First-principles data

Calculations on Y2Sn5 (space group Pmmn) with r2SCAN meta-GGA yield a Tc with μ* = 0.10 of 0.79 K and a Tc with μ* = 0.16 of 0.15 K.
Calculations on GaPtTh (space group P6̄2m) with PBEsol + spin-orbit coupling yield a Tc with μ* = 0.10 of 0.00 K and a Tc with μ* = 0.16 of 0.00 K.
Calculations on Au₂Th (space group P6/mmm) with PBEsol + spin-orbit coupling yield a Tc with μ* = 0.10 of 0.22 K and a Tc with μ* = 0.16 of 0.00 K.
With PBEsol + spin-orbit coupling, we obtain for Sn₂Zr₃ScC₂ (space group P3m1) a Tc with μ* = 0.10 of 0.00 K and a Tc with μ* = 0.16 of 0.00 K.
With r2SCAN meta-GGA, we obtain for PdRhGe₂ (space group Pmc2₁) a Tc with μ* = 0.10 of 1.5 K and a Tc with μ* = 0.16 of 0.41 K.
Calculations on ZnTi₃O (space group Cmcm) with r2SCAN meta-GGA yield a Tc with μ* = 0.10 of 1.3 K and a Tc with μ* = 0.16 of 0.20 K.
Calculations on D022 HfAl3 (space group I4/mmm) with r2SCAN meta-GGA yield a Tc with μ* = 0.10 of 0.00 K and a Tc with μ* = 0.16 of 0.00 K.
Calculations on Rh₃Li (space group Imm2) with r2SCAN meta-GGA yield a Tc with μ* = 0.10 of 0.98 K and a Tc with μ* = 0.16 of 0.14 K.